bixbyite gadolinium oxide; r2SCAN; shear modulus: 59 GPa; Young's modulus: 155 GPa; vs measured: shear modulus 55 GPa (cubic, 293 K), Young's modulus 124 GPa (293 K)
orthorhombic MnNiGe [Pnma]; r2SCAN (remark: the magnetic order is undecided); largest atomic moment: 3.54 μB; magnetisation: 0.98 T; size of the spin polarisation at Fermi level: 3 %; lead of parallel spins over the best other order: 4 meV per magnetic atom
CaMgFe4 [F-43m], double counting: fixed, bands: pbesol, kelvin: 600; PBEsol+DMFT at 600 K with a fixed double counting; magnetic ions' share of the states at the poorer edge of the gap by DMFT, taken as 0 if there is no gap or a wide band sets it: 0.00 %; mean lasting moment of the Fe atoms by DMFT: 1.90 μB
WFeLaCaO6 [P1, no. 1]; r2SCAN+U; bulk modulus: 152 GPa